compound, symmetry, case, theory, remark, result
Ti2MoSb(110) slab, "P4/mmm, no. 123", 4.8 Å film, r²SCAN, -, work function 4.4 eV
CoNiPt2, "P4/mmm, no. 123", -, EAM (force field), -, volume 13 Å³/atom
Fe2B (iron hemiboride), "I4/mcm, no. 140", "(100) facet, 5.0 Å film", PBEsol+DMFT, -, largest lasting moment of a d shell in the paramagnet 2.344 μB; largest instantaneous moment of a d shell 2.629 μB
AuAlS2, Ibam, -, optB88-vdW, -, energy of formation -0.9 eV/atom
MnNiS2O8, "P-3m1, no. 164", -, HSEsol, -, net moment 0.6 μB/atom
CaBiO2I, "I4mm, no. 107", -, HISS+SOC, -, theoretical smallest direct gap 2.812 eV
EuPd3, -, "(111)-oriented film, about 7 Å thick, with La for the outermost Eu", r²SCAN, -, net moment 0.6 μB/atom
LiZnCl3, -, "neutral Cl vacancy (2-fold site) in a sheet, 40-atom cell", r2SCAN+rVV10, doubtful, ionization energy 6.2 eV
CoNi3Al3(110) slab, "Imm2, no. 44", 10.5 Å film, r²SCAN, -, net moment 0.2 μB/atom
TaWMo2Se8, "P-6m2, no. 187", -, r2SCAN+rVV10, -, density of states within about 0.4 eV of the Fermi level 0.201 states/eV per atom
Al4CO4, Cmc21, "Ti substituting for Al (site 2 of 3), 1 in 24", r²SCAN, -, net spin moment of the cell 1 μB; largest spin moment on one atom 0.738 μB
TiVGe(001) slab, "P4/nmm, no. 129", 7.0 Å film, r2SCAN+D3(BJ), -, work function 3.3 eV
LiO3, Imm2, "(010) surface, 5.0 Å film", HISS, -, theoretical band gap 0.0 eV
B3NPAs, "Cm, no. 8", -, r2SCAN+D4, -, energy of formation -0.2 eV/atom
Sr2Ca4La, "P3m1, no. 156", "neutral Ca vacancy (next to 6 Ca and 6 Sr), 28-atom cell", GGA-PBEsol, -, density of states within about 0.4 eV of the Fermi level 1.413 states/eV per atom
FeAs4, "C2/m, no. 12", -, GGA-PBEsol, -, elastic Debye temperature 428.5 K
InAlBP3, Imm2, -, TASK, -, hole mass (harmonic mean over directions) 0.280 m_e
ordered NbAs0.5P0.5(010) slab, "Imm2, no. 44", 15.3 Å film, r²SCAN, -, work function 4.7 eV
Rb2NaP(10-10) slab, "P63/mmc, no. 194", 13.7 Å film, BLYP, -, surface energy 0.3 J/m2
Rh4Zn2SnSi, "P4/mmm, no. 123", "neutral C at an interstitial site, 32-atom cell", rev-vdW-DF2, -, density of states within about 0.4 eV of the Fermi level 0.324 states/eV per atom
CaYRh4Sn2, "P-6m2, no. 187", -, PET-OMat-S (machine-learned potential), -, energy of formation -0.6 eV/atom
LaFeSi2, R-3m, "(11-20) surface, 5.9 Å film", PBEsol+DMFT, -, largest lasting moment of a d shell in the paramagnet 1.244 μB; largest instantaneous moment of a d shell 2.022 μB; mass enhancement of the quasiparticles 2.022
SnPtO4, I41md, "Fe substituting for Pt, 12.5% Fe", GGA-PBEsol, doubtful: the cell isn't fully relaxed, net spin moment of the cell 3.825 μB; largest spin moment on one atom 3.002 μB
NbNiAl2(110) slab, "P4/mmm, no. 123", 6.0 Å film, HSE, doubtful: it includes the strain energy of another functional's geometry, surface energy 2.0 J/m2
LaCoPoO6, "P312, no. 149", -, r²SCAN, -, mean electron mass 1.13 m_e
CdGeO3 perovskite, Pnma, "(100) surface, 10.6 Å film", DFT-LDA, -, electron affinity 5.1 eV
Ag2HgGeS2Te2(110) slab, "Fmm2, no. 42", 6.0 Å film, HSE, -, theoretical band gap 2.1 eV
Ca2Ir4ZnP3, P-4m2, "neutral Ir vacancy (site 3 of 3), 30-atom cell, from the pure elements", r2SCAN+D3(BJ), doubtful: it includes the strain energy of another functional's geometry, defect formation energy 0.4 eV
MoRh3Zn2(110) slab, "P4/mmm, no. 123", 8.0 Å film, r2SCAN+rVV10, -, work function 4.9 eV
Mg2Cd4Se2S3Te, Cm, -, PET-OMAD-S (machine-learned potential), -, transverse speed of sound in a polycrystal 1.812 km/s; elastic Debye temperature 203.5 K
In2Ga4As3Sb3(10-10) slab, "P31m, no. 157", 19.1 Å film, HISS+SOC, -, ionization energy 4.9 eV
Y2RhPd, I4/mmm, -, GGA-PBEsol, -, volume 20 Å³/atom